DFT results

Calculations on SiH2(NHtBu)2 adsorbed on bare Ti(0001) (coverage 0.64 per nm², intact) with r2SCAN+rVV10 (remark: the slab's magnetism is unchecked; the slab's magnetism is probably much exaggerated; at best metastable, as a reacted form is lower in r2SCAN+rVV10) yield a closest bonding distance of adsorbate Si to surface Ti of 2.52 Å, a closest bonding distance of adsorbate N to surface Ti of 2.38 Å, a closest bonding distance of adsorbate H to surface Ti of 1.93 Å, a maximum adsorption-induced Si–H bond length change of 0.150 Å, a maximum adsorption-induced Si–N bond length change of 0.114 Å and a maximum adsorption-induced C–N bond length change of 0.034 Å.